Relaxed structures from a DFT study of these cases:
- an O vacancy with added S near the interface of amorphous ZrO2 on amorphous Al2O3
- an O vacancy near the interface of amorphous ZrO2 on amorphous Al2O3

They can include metastable forms and reference structures, such as a clean host or a free molecule. Learned potentials proposed many of the starting structures, and made any amorphous part.

A periodic cell (Al52O157SZr40, charge +2), relaxed in HSE06:
250
Lattice="11 0 0 0 11 0 0 0 23.5601" pbc="T T T"
Al 3.268 7.127 0.104
O 0.702 4.503 0.164
Zr 0.006 6.546 0.171
Zr 4.612 2.215 0.427
Zr 1.099 9.448 0.4
O 9.61 3.069 0.529
O 7.112 7.284 0.454
O 2.289 0.128 0.61
O 3.72 5.401 0.567
Zr 8.127 1.779 0.843
O 10.086 8.268 1.063
Zr 8.036 8.913 1.067
Zr 4.462 9.966 1.076
O 1.659 7.542 1.274
O 4.359 7.745 1.451
O 8.569 10.932 1.455
O 7.392 5 1.555
O 0.854 1.933 1.687
O 6.299 9.802 1.761
Zr 5.298 5.748 1.912
O 4.338 1.037 2.001
O 4.974 3.635 2.014
O 10.188 5.834 2.107
Zr 0.012 3.796 2.166
O 0.731 9.79 2.401
O 6.952 1.599 2.621
O 3.301 9.831 2.732
Zr 2.055 0.563 2.775
O 1.586 4.315 3.129
Zr 10.6 8.064 3.076
O 8.473 8.917 3.123
Zr 8.287 5.32 3.317
Zr 2.93 7.889 3.252
O 3.895 6.103 3.385
O 6.647 6.657 3.397
Zr 7.405 10.748 3.44
O 9.473 3.573 3.537
Zr 5.154 2.347 3.578
O 1.19 7.098 3.914
O 3.252 1.588 4.105
O 9.023 0.712 4.227
O 6.971 3.948 4.229
O 9.34 6.919 4.397
O 0.961 0.699 4.489
O 6.036 9.529 4.463
Zr 2.693 4.924 4.641
O 4.436 3.865 4.716
Zr 7.436 7.902 4.884
Zr 8.338 2.513 4.998
O 10.833 8.944 4.994
O 6.445 1.458 5.161
O 3.408 8.31 5.183
Zr 10.362 10.818 5.524
O 1.835 3.343 5.681
O 8.426 9.635 5.66
O 7.436 6.012 5.844
Zr 2.318 1.355 5.971
Zr 5.826 4.707 6.033
Zr 10.867 7.104 6.048
O 1.55 5.869 6.127
Zr 4.762 9.384 6.106
O 4.142 0.334 6.174
O 9.993 1.954 6.282
O 10.125 5.137 6.271
O 4.121 5.85 6.421
O 7.677 3.445 6.699
O 6.476 8.317 6.677
O 1.25 10.84 6.787
Zr 0.65 4.081 7.15
O 4.834 3.203 7.215
Zr 5.724 1.375 7.278
O 1.09 8.059 7.428
O 7.749 0.791 7.628
Zr 8.449 5.229 7.566
Zr 2.838 6.834 7.621
Zr 7.764 9.708 7.567
O 9.863 10.44 7.584
O 9.427 7.245 7.68
O 1.403 2.297 7.912
O 5.748 10.361 7.898
O 6.384 5.16 8.08
O 3.793 8.648 8.076
Zr 9.507 1.623 8.249
O 9.941 3.722 8.414
Zr 0.657 9.83 8.409
O 1.471 5.396 8.499
O 3.753 0.994 8.633
Zr 5.058 4.058 9.1
O 6.049 2.157 9.2
O 3.958 5.952 9.341
Zr 4.153 10.204 9.395
O 10.898 0.715 9.537
O 8.264 9.106 9.468
O 8.611 5.573 9.61
Zr 2.16 1.782 9.714
O 2.079 10.426 9.767
O 3.144 3.586 9.858
Zr 9.498 7.398 9.891
O 0.009 8.74 10.056
O 8.896 2.192 10.152
O 2.149 7.378 10.273
Zr 1.972 5.279 10.432
O 0.758 3.627 10.584
Zr 9.632 4.04 10.613
O 5.862 10.568 10.58
O 6.225 7.693 10.839
Zr 4.149 7.242 10.915
O 5.689 3.781 11.026
O 10.761 6.009 11.044
Zr 5.829 1.588 11.088
O 3.665 9.136 11.245
O 3.861 1.313 11.294
Zr 7.465 9.556 11.292
Zr 10.17 0.886 11.472
Zr 1.508 9.014 11.524
O 1.365 1.427 11.684
O 8.756 7.901 11.716
O 8.126 0.392 11.884
O 3.204 5.941 12.139
S 6.229 6.604 12.138
O 8.43 4.423 12.209
O 10.248 2.691 12.305
Al 0.954 3.121 12.339
O 10.927 10.153 12.302
Al 6.726 4.085 12.373
Al 2.855 1.197 12.805
O 6.662 2.312 12.808
Al 10.919 6.265 12.823
O 1.195 7.507 12.989
O 0.827 4.762 13.126
Al 7.966 7.454 13.321
O 7.302 9.154 13.276
O 2.14 10.48 13.317
O 2.308 2.846 13.486
Al 8.082 1.431 13.568
O 9.338 6.303 13.749
O 4.297 0.652 13.832
Al 2.827 6.623 13.794
O 9.763 0.752 13.868
O 6.737 4.776 14.008
O 3.611 8.227 14.108
Al 0.317 10.712 14.052
Al 8.539 4.63 14.196
Al 3.565 10.018 14.372
O 8.662 2.881 14.512
O 4.478 5.968 14.64
O 7.026 0.513 14.697
Al 1.589 4.057 14.793
Al 6.964 9.738 14.894
O 0.845 1.215 15.042
Al 5.453 1.29 14.983
O 6.933 7.392 14.981
Al 10.232 2.154 15.079
O 2.022 5.809 15.215
Al 5.002 7.625 15.171
Al 5.511 4.731 15.271
O 10.858 3.886 15.42
O 5.249 9.558 15.369
O 10.85 9.677 15.405
O 5.274 2.985 15.479
O 8.285 9.253 15.944
O 3.002 10.719 15.907
O 8.468 5.246 16.007
O 2.387 3.147 16.148
Al 2.171 1.298 16.206
Al 8.256 7.402 16.236
O 10.017 7.125 16.438
O 9.682 1.28 16.529
Al 10.256 5.195 16.612
Al 9.4 10.489 16.584
Al 0.104 8.498 16.698
O 5.203 0.903 16.783
O 4.471 7.521 16.848
Al 2.214 6.217 16.972
O 5.902 4.893 17.07
Al 4.363 10.299 17.085
Al 5.515 2.595 17.248
O 1.671 7.912 17.328
O 7.261 2.852 17.546
Al 7.692 4.655 17.535
O 0.713 5.486 17.541
Al 8.562 1.711 17.788
O 7.396 7.218 17.766
O 10.419 9.746 17.833
O 8.068 0.037 17.862
O 2.505 1.502 17.911
Al 2.555 3.354 17.943
O 3.218 5.183 18.001
O 9.584 4.35 18.106
Al 5.682 7.763 18.061
O 5.651 9.539 18.164
O 3.059 10.068 18.378
O 4.412 3.159 18.54
Al 4.907 5.041 18.619
Al 2.186 8.655 18.87
Al 7.044 10.227 18.997
O 1.188 3.537 19.123
Al 0.169 5.038 19.236
O 7.633 5.115 19.271
O 9.139 2.087 19.372
O 5.327 6.646 19.361
Al 2.686 0.495 19.451
Al 8.034 6.929 19.519
Al 10.726 10.381 19.458
O 9.765 6.827 19.693
O 0.877 0.639 19.762
Al 8.826 3.853 19.816
O 7.69 8.809 19.781
O 0.718 8.979 19.835
O 1.16 6.235 20.155
O 3.064 7.922 20.18
O 6.702 0.448 20.293
O 2.767 2.008 20.442
Al 1.01 2.32 20.403
O 5.306 4.46 20.4
Al 3.971 3.234 20.594
Al 0.047 7.544 20.609
O 9.45 10.794 20.578
Al 8.266 1.304 20.753
O 10.287 4.232 20.751
O 3.738 10.63 20.765
Al 2.699 6.312 21.036
O 7.844 3.065 21.101
Al 5.689 6.074 21.179
O 7.265 6.915 21.222
O 2.972 4.523 21.369
Al 3.95 8.877 21.413
Al 5.261 0.271 21.458
Al 7.232 8.647 21.484
O 5.056 2.237 21.609
O 5.655 9.359 21.696
Al 6.375 3.441 21.889
O 4.306 6.947 21.957
O 0.444 2.4 22.109
O 0.061 8.052 22.316
Al 9.515 10.628 22.331
O 8.454 1.009 22.516
Al 10.329 3.837 22.572
O 6.325 5.051 22.593
O 8.395 9.303 22.62
O 1.927 6.338 22.675
O 9.39 5.484 22.95
Al 2.467 4.535 23.131
O 3.103 8.921 23.071
O 0.045 10.941 23.092
O 5.044 0.328 23.23
Al 1.245 1.518 23.513
O 6.559 2.668 23.537
O 2.745 2.761 23.453
Al 7.705 5.723 23.478

A periodic cell (Al52O157SZr40, charge +1, net moment 1 μB), relaxed in HSE06:
250
Lattice="11 0 0 0 11 0 0 0 23.5601" pbc="T T T"
O 0.714 4.514 0.132
Zr 0.003 6.53 0.214
Zr 1.115 9.479 0.306
Zr 4.615 2.245 0.44
O 2.306 0.148 0.502
O 9.606 3.065 0.533
O 3.853 5.372 0.501
O 6.945 7.174 0.527
Zr 8.093 1.793 0.8
O 9.823 8.111 1.032
Zr 7.902 8.848 1.026
Zr 4.395 10.01 1.037
O 1.327 7.654 1.45
O 4.295 7.739 1.448
O 8.472 10.911 1.376
O 0.86 1.933 1.641
O 7.428 4.943 1.592
O 6.198 9.764 1.767
Zr 5.388 5.739 1.923
O 4.293 1.031 1.989
O 4.983 3.626 2.039
O 10.185 5.71 2.087
Zr 10.986 3.777 2.178
O 0.55 9.967 2.228
O 6.922 1.615 2.573
O 3.144 9.805 2.635
Zr 1.995 0.581 2.752
Zr 10.631 8.197 2.926
O 1.629 4.302 3.043
O 8.442 8.972 3.089
Zr 2.963 7.864 3.242
Zr 7.386 10.768 3.345
Zr 8.334 5.338 3.372
O 3.924 6.085 3.37
O 6.677 6.677 3.363
Zr 5.154 2.319 3.602
O 9.51 3.574 3.625
O 1.191 7.093 3.936
O 3.278 1.517 4.129
O 6.985 3.947 4.218
O 8.947 0.67 4.29
O 9.436 6.979 4.303
O 0.923 0.737 4.442
O 6.107 9.645 4.501
Zr 2.723 4.853 4.58
O 4.443 3.838 4.722
O 10.96 9.051 4.812
Zr 7.493 7.952 4.868
Zr 8.333 2.506 5.051
O 3.478 8.393 5.095
O 6.405 1.544 5.198
Zr 10.358 10.81 5.546
O 1.745 3.337 5.613
O 7.562 6.016 5.709
Zr 0.115 7.151 5.754
O 8.593 9.461 5.758
Zr 2.295 1.368 5.959
Zr 5.887 4.742 5.972
O 1.683 5.846 6.069
Zr 4.794 9.435 6.154
O 10.045 1.961 6.286
O 4.112 0.392 6.401
O 4.203 5.891 6.394
O 10.233 5.415 6.455
O 6.46 8.303 6.625
O 7.775 3.536 6.701
O 1.248 10.829 6.73
O 4.933 3.27 7.187
Zr 0.704 4.098 7.186
O 1.046 8.033 7.346
Zr 5.812 1.398 7.379
O 7.81 0.746 7.542
Zr 8.481 5.343 7.582
Zr 2.895 6.841 7.586
O 9.933 10.437 7.612
Zr 7.863 9.523 7.654
O 1.649 2.313 7.9
O 8.93 7.51 7.938
O 6.429 5.336 7.964
O 3.752 8.686 7.957
O 5.849 10.327 7.961
Zr 9.522 1.584 8.244
O 10.037 3.699 8.414
Zr 0.746 9.83 8.405
O 1.553 5.404 8.473
Zr 5.143 4.221 8.995
O 4.184 1.097 9.082
O 6.287 2.413 9.118
O 4.021 6.036 9.301
O 0.009 0.741 9.511
Zr 4.335 10.082 9.47
O 8.643 5.536 9.613
O 2.236 10.531 9.606
O 8.405 9.441 9.664
Zr 2.205 1.762 9.8
O 3.259 3.633 9.765
Zr 9.421 7.464 9.951
O 0.042 8.734 10.041
O 8.952 2.154 10.117
O 2.193 7.378 10.249
O 5.747 8.484 10.207
Zr 2.103 5.261 10.412
O 0.861 3.629 10.635
Zr 9.624 4.012 10.618
Zr 5.462 1.821 10.864
Zr 4.227 7.36 10.864
O 5.759 10.875 10.858
O 5.691 3.925 10.983
O 10.692 6.029 11.081
O 3.519 9.191 11.339
Zr 7.263 9.61 11.287
Zr 10.175 0.809 11.436
O 3.601 1.637 11.463
O 8.38 7.77 11.623
Zr 1.473 8.918 11.586
O 1.251 1.358 11.773
O 8.204 0.379 11.969
O 3.185 5.943 12.117
O 8.34 4.374 12.218
O 10.194 2.667 12.252
O 10.917 10.068 12.331
Al 0.891 3.111 12.379
Al 6.629 4.111 12.433
S 5.978 6.41 12.406
O 6.399 2.272 12.84
Al 10.849 6.224 12.845
Al 2.711 1.176 12.926
O 1.151 7.455 13.024
O 0.727 4.737 13.206
Al 7.802 7.407 13.307
O 7.224 9.138 13.297
Al 8.168 1.36 13.517
O 2.103 10.45 13.453
O 2.21 2.842 13.565
O 9.243 6.302 13.732
O 4.258 0.635 13.785
Al 2.794 6.604 13.757
O 9.828 0.721 13.904
O 3.585 8.194 14.129
Al 0.319 10.665 14.089
O 6.726 4.505 14.177
Al 8.513 4.572 14.223
Al 5.594 1.602 14.325
Al 3.612 10.019 14.441
O 8.7 2.816 14.464
O 4.528 5.883 14.537
O 6.996 0.56 14.663
Al 1.548 4.067 14.838
Al 6.91 9.797 14.893
O 6.888 7.305 14.993
O 0.865 1.178 15.114
Al 10.253 2.112 15.116
Al 4.986 7.575 15.148
O 2.07 5.801 15.223
Al 5.454 4.61 15.353
O 5.235 9.488 15.387
O 10.824 9.643 15.441
O 10.847 3.851 15.494
O 5.202 2.797 15.59
O 8.232 9.245 15.922
O 8.488 5.196 16.021
O 3.135 10.829 15.969
Al 2.199 1.34 16.236
O 2.392 3.18 16.176
Al 8.231 7.393 16.201
O 9.985 7.114 16.448
O 9.671 1.249 16.544
Al 10.261 5.196 16.646
Al 9.369 10.456 16.601
Al 0.077 8.472 16.731
O 4.345 7.302 16.785
Al 2.304 6.259 16.977
O 5.867 4.898 17.081
Al 4.318 10.34 17.248
Al 5.522 2.383 17.359
O 1.654 7.926 17.357
Al 7.652 4.68 17.539
O 0.744 5.529 17.54
O 5.365 0.7 17.591
O 7.258 2.867 17.556
O 7.351 7.146 17.717
O 8.041 0.019 17.834
Al 8.535 1.691 17.779
O 2.482 1.537 17.944
O 10.383 9.715 17.86
Al 2.537 3.381 17.966
Al 5.596 7.594 17.979
O 3.193 5.166 18.063
O 9.612 4.398 18.161
O 5.5 9.314 18.168
O 2.94 10.083 18.424
O 4.395 3.15 18.569
Al 4.886 4.956 18.636
Al 6.815 10.303 18.84
Al 2.106 8.663 18.91
O 1.164 3.557 19.132
Al 0.157 5.054 19.229
O 7.617 5.128 19.283
O 5.28 6.568 19.341
O 9.147 2.067 19.352
Al 2.633 0.528 19.471
Al 8.007 6.992 19.469
Al 10.67 10.386 19.473
O 7.614 8.897 19.644
O 9.727 6.896 19.697
O 0.818 0.657 19.758
Al 8.813 3.846 19.806
O 0.67 8.997 19.895
O 1.099 6.24 20.234
O 3.024 7.924 20.191
O 6.659 0.439 20.279
Al 0.938 2.338 20.397
O 5.297 4.421 20.434
O 2.698 2.024 20.484
Al 3.923 3.229 20.613
O 9.411 10.777 20.608
Al 8.235 1.27 20.713
Al 10.991 7.564 20.657
O 10.266 4.218 20.76
O 3.701 10.662 20.771
O 7.802 3.027 21.042
Al 2.671 6.322 21.045
Al 5.745 6.066 21.122
O 7.24 7.014 21.148
Al 7.199 8.752 21.338
O 2.944 4.551 21.376
Al 3.936 8.921 21.362
Al 5.238 0.306 21.452
O 5.016 2.234 21.617
O 5.618 9.396 21.676
Al 6.35 3.447 21.833
O 4.363 6.946 21.895
O 0.418 2.401 22.113
O 0.076 8.068 22.365
Al 9.445 10.62 22.362
O 8.405 1.02 22.494
O 6.417 5.062 22.52
Al 10.326 3.847 22.575
O 8.305 9.29 22.599
O 2.009 6.404 22.77
O 9.383 5.487 22.951
O 3.134 8.896 23.05
Al 2.49 4.56 23.15
O 0.004 10.928 23.062
O 5.071 0.356 23.235
Al 1.265 1.549 23.477
O 6.543 2.713 23.508
O 2.753 2.789 23.451
Al 7.716 5.679 23.526
Al 3.523 7.089 23.519

A periodic cell (Al52O157SZr40), relaxed in HSE06:
250
Lattice="11 0 0 0 11 0 0 0 23.5601" pbc="T T T"
Al 3.281 7.122 0.067
O 0.707 4.497 0.155
Zr 0.023 6.536 0.172
Zr 4.609 2.235 0.432
Zr 1.093 9.442 0.383
O 9.601 3.073 0.521
O 3.729 5.39 0.532
O 7.133 7.243 0.515
O 2.28 0.132 0.585
Zr 8.108 1.797 0.833
Zr 4.453 9.974 1.032
O 10.089 8.25 1.062
Zr 8.048 8.893 1.053
O 1.677 7.536 1.23
O 4.367 7.739 1.413
O 8.555 10.943 1.437
O 7.409 4.955 1.605
O 0.839 1.93 1.675
O 6.294 9.787 1.707
Zr 5.303 5.746 1.901
O 4.346 1.044 1.992
O 4.967 3.642 2.019
O 10.22 5.83 2.106
Zr 10.984 3.798 2.177
O 0.738 9.76 2.382
O 6.939 1.617 2.607
O 3.299 9.838 2.674
Zr 2.028 0.551 2.761
O 1.565 4.288 3.128
Zr 10.608 8.007 3.081
O 8.456 8.915 3.109
Zr 2.932 7.884 3.188
O 3.882 6.087 3.347
Zr 8.239 5.292 3.412
O 6.61 6.642 3.389
Zr 7.367 10.751 3.371
Zr 5.125 2.357 3.601
O 9.446 3.548 3.561
O 1.224 7.039 3.846
O 3.211 1.594 4.078
O 8.954 0.642 4.284
O 6.927 3.916 4.258
O 9.334 6.903 4.386
O 6.058 9.572 4.447
O 0.92 0.674 4.463
Zr 2.65 4.964 4.636
O 4.387 3.875 4.721
Zr 7.409 7.91 4.874
Zr 8.307 2.467 5.036
O 10.87 8.902 4.968
O 3.404 8.354 5.074
O 6.391 1.48 5.17
Zr 10.344 10.759 5.551
O 1.805 3.362 5.681
O 8.485 9.487 5.72
O 7.459 5.967 5.781
Zr 2.265 1.36 5.946
Zr 5.777 4.734 6.042
O 1.525 5.9 6.139
Zr 10.81 7.103 6.103
Zr 4.705 9.409 6.092
O 4.079 0.368 6.171
O 9.986 1.902 6.292
O 10.13 5.111 6.286
O 4.095 5.897 6.376
O 6.413 8.289 6.627
O 7.698 3.415 6.728
O 1.202 10.841 6.771
O 4.836 3.252 7.239
Zr 0.662 4.068 7.202
Zr 5.685 1.381 7.328
O 1.016 8.062 7.465
O 7.722 0.75 7.606
Zr 8.457 5.193 7.577
Zr 2.802 6.859 7.622
Zr 7.723 9.653 7.576
O 9.842 10.401 7.596
O 9.402 7.201 7.685
O 5.738 10.344 7.832
O 1.486 2.273 7.936
O 3.651 8.729 7.899
O 6.39 5.211 8.049
Zr 9.459 1.592 8.26
O 9.963 3.691 8.421
O 1.443 5.411 8.513
Zr 0.672 9.87 8.45
O 3.907 0.971 8.678
Zr 5.111 4.099 9.133
O 6.117 2.23 9.181
O 3.929 5.961 9.289
Zr 4.251 10.088 9.429
O 8.209 9.004 9.456
O 10.763 0.64 9.575
O 8.634 5.546 9.618
Zr 2.343 1.778 9.73
O 2.137 10.459 9.743
O 3.201 3.623 9.878
Zr 9.55 7.387 9.908
O 5.554 8.378 9.859
O 8.814 2.239 10.119
O 0.021 8.761 10.08
O 2.163 7.404 10.255
Zr 1.993 5.297 10.453
O 0.762 3.671 10.597
Zr 9.617 4.02 10.647
O 5.958 10.708 10.565
Zr 4.174 7.289 10.844
O 5.818 3.815 11.027
Zr 6.055 1.636 11.093
O 10.76 6.023 11.073
Zr 7.003 9.053 11.094
O 4.013 1.409 11.32
O 3.603 9.169 11.346
Zr 10.023 0.82 11.499
O 1.468 1.438 11.627
Zr 1.518 9.027 11.57
O 8.725 7.884 11.669
O 8.01 0.704 11.968
O 3.193 5.918 12.127
S 6.192 6.623 12.105
O 10.268 2.635 12.269
Al 0.974 3.087 12.313
O 8.386 4.381 12.278
O 10.951 10.186 12.334
Al 6.637 4.284 12.477
Al 2.918 1.209 12.757
Al 10.913 6.258 12.849
O 1.19 7.505 12.99
O 6.425 2.422 13.05
O 0.781 4.73 13.148
O 7.236 9.198 13.189
Al 7.919 7.473 13.288
O 2.164 10.509 13.373
O 2.321 2.848 13.487
Al 8.128 1.459 13.614
O 9.315 6.325 13.748
O 4.331 0.659 13.799
Al 2.862 6.615 13.775
O 9.781 0.741 13.921
O 3.612 8.229 14.127
Al 0.361 10.742 14.074
Al 8.54 4.636 14.242
O 6.753 4.697 14.198
Al 5.601 1.641 14.447
Al 3.63 10.048 14.41
O 8.713 2.887 14.533
O 4.473 5.924 14.645
O 7.007 0.585 14.731
Al 1.586 4.079 14.781
Al 6.94 9.799 14.824
O 6.94 7.393 14.954
O 0.87 1.242 15.08
Al 10.267 2.161 15.123
Al 5.013 7.607 15.147
O 2.02 5.833 15.197
Al 5.468 4.7 15.371
O 5.265 9.532 15.383
O 10.885 9.696 15.417
O 10.878 3.894 15.464
O 5.212 2.907 15.616
O 8.281 9.287 15.873
O 3.116 10.825 15.932
O 8.515 5.257 16.039
O 2.411 3.203 16.142
Al 2.228 1.36 16.197
Al 8.261 7.436 16.203
O 10.022 7.156 16.441
O 9.693 1.288 16.556
Al 10.288 5.226 16.631
Al 9.398 10.495 16.572
Al 0.117 8.515 16.7
O 4.415 7.416 16.812
Al 2.287 6.261 16.948
O 5.912 4.951 17.108
Al 4.382 10.341 17.174
O 1.68 7.936 17.331
O 5.317 0.781 17.428
Al 5.531 2.453 17.357
Al 7.691 4.694 17.543
O 0.763 5.523 17.533
O 7.275 2.891 17.557
O 7.394 7.217 17.737
O 8.073 0.027 17.849
Al 8.541 1.706 17.787
O 10.41 9.748 17.833
O 2.499 1.561 17.912
Al 2.554 3.403 17.938
O 3.229 5.195 18.015
Al 5.645 7.666 18.013
O 9.638 4.402 18.15
O 5.584 9.396 18.192
O 3 10.088 18.378
O 4.415 3.194 18.594
Al 4.916 5.016 18.641
Al 2.163 8.672 18.879
Al 6.934 10.266 18.914
O 1.2 3.559 19.133
Al 0.183 5.051 19.218
O 7.652 5.145 19.279
Al 2.688 0.524 19.428
O 9.132 2.101 19.363
O 5.311 6.617 19.366
Al 8.029 6.985 19.498
Al 10.713 10.401 19.451
O 0.869 0.661 19.739
O 9.751 6.888 19.704
O 7.683 8.878 19.729
Al 8.839 3.874 19.818
O 0.708 9.004 19.853
O 1.151 6.258 20.149
O 3.062 7.931 20.171
O 6.698 0.45 20.288
Al 1.01 2.329 20.398
O 5.347 4.457 20.449
O 2.76 2.009 20.46
Al 3.982 3.228 20.569
Al 0.042 7.566 20.618
O 9.462 10.824 20.592
Al 8.256 1.308 20.74
O 3.743 10.642 20.745
O 10.297 4.248 20.761
Al 2.704 6.315 21.009
O 7.851 3.077 21.101
Al 5.714 6.095 21.188
O 7.251 6.981 21.188
O 2.98 4.527 21.337
Al 5.256 0.3 21.443
Al 7.234 8.715 21.421
Al 3.954 8.896 21.39
O 5.063 2.241 21.594
O 5.65 9.381 21.706
Al 6.37 3.472 21.866
O 4.311 6.953 21.943
O 0.436 2.397 22.103
O 0.077 8.061 22.327
Al 9.499 10.647 22.338
O 8.425 1.017 22.512
Al 10.332 3.839 22.568
O 6.371 5.08 22.604
O 1.932 6.328 22.648
O 8.392 9.304 22.605
O 9.397 5.483 22.96
O 3.102 8.927 23.043
Al 2.469 4.533 23.104
O 0.027 10.945 23.102
O 5.038 0.356 23.217
O 2.741 2.763 23.439
Al 1.24 1.522 23.506
O 6.549 2.697 23.525
Al 7.734 5.685 23.548
